First-principles data

DFT (PBEsol) run on hafnium titanium oxide (HfTiO) in P3m1 finished: phonon-limited resistivity at 300 K = 22.5 μΩ cm
r2SCAN+rVV10 run on thallium silver scandium fluoride (Tl2AgScF6) in Fm-3m finished: theoretical band gap = 2.64 eV
r2SCAN+rVV10 run on YHg2 intermetallic in P6/mmm finished: largest atomic moment = 0.14 μB, magnetisation = 0.04 T, size of the spin polarisation at Fermi level = 31 %, lead of parallel spins over the best other order = 11 meV per magnetic atom
r2SCAN meta-GGA run on SbBO3 in P21 finished: electronic permittivity = 3.66